First-principles data

## initially clean TiN(100) with 8.4 F atoms added per nm², recoil ejection of TiF from the surface, entire TiF fragment knocked perpendicularly away from the surface, initially held by 5 Ti–N bonds with its Ti atom 1.77 Å lower than the highest atom, lateral cell area 0.71 nm², 0 K
r2SCAN results
mean length of its Ti-N bonds to the surface before the kick: 2.17 Å
length of the group's internal Ti-F bond before the kick: 1.77 Å
sum of Bader charges over the group's atoms prior to recoil: 1.45 e
QTAIM charge of the kicked Ti atom prior to the kick: 2.04 e
avg. Bader charge (bonded N neighbors, pre-kick): -1.65 e